Computed values

- SrRuO3/t-PbTiO3 (P4mm)/SrRuO3 (001) junction with SrO-terminated electrodes at zero bias (short circuit), 17 cation planes thick, ending in TiO2, cubic perovskite SrRuO3 strained to fit the film, abrupt single-domain model, with Hf in place of all the outermost cations at its top interface, polarized toward the top interface: spin-polarized r²SCAN+rVV10 on geometries relaxed without spin (remark: the same calculation in HSE06 missed its lab check; sensitive to spin; a band edge is near the Fermi level in r2SCAN+rVV10, so carriers may spill into the film) electron barrier height for polarization directed away from the interface 1.45 eV, electron SBH at the interface on the head side of the polarization vector 0.12 eV, Φp (P pointing away from the interface) 0.51 eV, hole Schottky barrier height with polarization pointing toward the interface 1.84 eV